monoclinic Mo2CuCl7 (space group P21/m, No. 11)
functional: DFT-r2SCAN
V/N: 26.3 Å3/atom

cubic MgCsAs (space group P213, No. 198)
functional: r²SCAN+rVV10
magnetization M: 0.00 Bohr magnetons per atom

NaMo2F6 (space group Cmme)
functional: r²SCAN+U
E_f: -2.45 eV atom⁻¹

half-Heusler TiPdSn (space group F-43m)
functional: r²SCAN+rVV10
magnetization M: 0.00 Bohr magnetons per atom

tetragonal Ni2Mn2SiSb (space group I-42d, No. 122)
functional: DFT-r2SCAN
E_f: -0.32 eV atom⁻¹

monoclinic POI3 (space group C2/m, No. 12)
functional: rev-vdW-DF2
crystallographic density D_x: 4.09 g cm⁻³
energy relative to competing phases: 95 meV per atom

triclinic Fe2NaO4 (space group P-1, No. 2)
functional: r²SCAN+U
crystallographic density D_x: 3.94 g cm⁻³
energy relative to competing phases: 56 meV per atom

tetragonal Ti2BaOTe2 (space group P4/mmm, No. 123), double counting: fixed, kelvin: 600
functional: PBEsol+DMFT at 600 K with a fixed double counting, paramagnetic
DMFT spectral gap in the paramagnetic state: 0.0 eV
ratio of the DMFT effective mass to the band mass: 1.7
coefficient of the T-linear electronic heat capacity per formula unit in DMFT: 24.2 mJ/(mol K²)
largest dynamically screened local magnetic moment along a single axis in the paramagnetic phase (DMFT): 0.7 μB
largest DMFT instantaneous on-site magnetic moment (z component): 1.69 μB

monoclinic Re5VB3 (space group C2, No. 5), treated as non-magnetic
functional: DFT-r2SCAN
V/N: 11.3 Å3/atom

monoclinic GaLiI3 (space group P21/m, No. 11)
functional: DFT-PBE
crystallographic density D_x: 4.15 g cm⁻³
energy relative to competing phases: 2 meV per atom
cohesive energy per atom: 2.42 eV atom⁻¹

rhombohedral Bi2O3 (space group R-3c, No. 167)
functional: r²SCAN+rVV10
crystallographic density D_x: 9.80 g cm⁻³
cohesive energy per atom: 4.04 eV atom⁻¹
experiment: Bi2O3 (P21/c): cohesive energy = 1735.6 kJ/mol (298.15 K, enthalpy of atomisation at 298 K); Bi2O3 (phase not stated): density = 9.044 g/cm³ (from fused basic nitrate)

monoclinic Hg2Li6S5 (space group C2/m, No. 12)
functional: DFT-r2SCAN
V/N: 21.3 Å3/atom

tetragonal NbOF3 (space group P-421m, No. 113)
functional: r²SCAN+rVV10
magnetization M: 0.00 Bohr magnetons per atom

K2Mn3S4 (space group Ibam)
functional: DFT-PBE
crystallographic density D_x: 3.00 g cm⁻³
energy relative to competing phases: -85 meV per atom
cohesive energy per atom: 3.80 eV atom⁻¹
experiment: K2Mn3S4 (orthorhombic): density = 2.85 g/cm³ (single crystal, pycnometry)

AgVF7 (space group C2/c)
functional: DFT-r2SCAN
crystallographic density D_x: 3.32 g cm⁻³
energy relative to competing phases: 107 meV per atom
cohesive energy per atom: 3.81 eV atom⁻¹

tetragonal SnMgLu (space group I4/mmm, No. 139)
functional: DFT-r2SCAN
V/N: 24.3 Å3/atom

orthorhombic MoScI2Br4 (space group Pmma, No. 51)
functional: r²SCAN+U+rVV10
V/N: 33.4 Å3/atom

cubic Co4V4Ge5 (space group P-43m, No. 215)
functional: DFT-r2SCAN
E_f: -0.07 eV atom⁻¹

trigonal ThCa2Si6 (space group P-3m1, No. 164)
functional: DFT-r2SCAN
E_f: -0.44 eV atom⁻¹

orthorhombic Re2NbB (space group Pnma, No. 62)
functional: DFT-r2SCAN
crystallographic density D_x: 15.08 g cm⁻³
cohesive energy per atom: 7.36 eV atom⁻¹
density of states at the Fermi level: 0.28 per eV per atom

Be2PdS3 (space group P-4m2)
functional: the RPA on the volume (on PBEsol's orbitals)
RPA equilibrium volume: 15.70 Å3/atom

monoclinic InPb2CsO6 (space group C2/m, No. 12)
functional: DFT-HSE06
bulk modulus K at the HSE06 level: 45 GPa
shear modulus calculated with the HSE06 hybrid functional: 19 GPa
HSE06 Young's modulus: 51 GPa

monoclinic CrBi3O6 (space group P21/m, No. 11)
functional: r²SCAN+U
E_f: -1.57 eV atom⁻¹

cubic PdMnTe (space group F-43m, No. 216)
functional: r²SCAN+rVV10
magnetization M: 0.00 Bohr magnetons per atom

tetragonal Au2KSb (space group P4/nmm, No. 129)
functional: r²SCAN+rVV10
magnetization M: 0.00 Bohr magnetons per atom

Sr2AsF (space group P21/c)
functional: DFT-r2SCAN
E_f: -2.42 eV atom⁻¹

orthorhombic MgLi2Br4 (space group Cmmm, No. 65)
functional: r²SCAN+rVV10
V/N: 23.0 Å3/atom

triclinic FeMn3Se5 (space group P1, No. 1)
functional: DFT-r2SCAN
E_f: -0.66 eV atom⁻¹

hexagonal RhHfGe (space group P-62m, No. 189)
functional: DFT-r2SCAN
magnetization M: 0.00 Bohr magnetons per atom

monoclinic CoKSi2O6 (space group C2/c, No. 15)
functional: DFT-r2SCAN
E_f: -2.39 eV atom⁻¹

triclinic SBr2 (space group P-1, No. 2)
functional: r²SCAN+D4
E_f: -0.02 eV atom⁻¹

triclinic Pt3K2Sb (space group P-1, No. 2)
functional: r²SCAN+rVV10
crystallographic density D_x: 8.68 g cm⁻³
cohesive energy per atom: 4.22 eV atom⁻¹
density of states at the Fermi level: 0.275 per eV per atom